DFT results

TiNbZn6 (space group P4/mmm) by PET-OMat-S (machine-learned potential) -> lowest optical phonon frequency at Γ (imaginary shown as negative) 109.7 1/cm
silicon carbide (space group Imm2), +1.5% isotropic strain within the (001) plane by DFT (r2SCAN) -> lowest optical phonon frequency at Γ (imaginary shown as negative) 327.1 1/cm
cubic perovskite SrFeO3 (space group Pm-3m), -3% biaxial strain in the (110) plane by SevenNet-0 (machine-learned potential) -> lowest optical phonon frequency at Γ (imaginary shown as negative) 111.2 1/cm
GaMgPt₂ (space group P4/mmm) by DFT-PBEsol -> lowest optical phonon frequency at Γ (imaginary shown as negative) 65.10 1/cm, basal-plane resistivity due to electron-phonon scattering at 300 K 5.903 μΩ·cm, phonon-limited resistivity along the c axis at 300 K 5.445 μΩ·cm, electron-phonon coupling constant λ 0.236, electron mean free path at 300 K 28.23 nm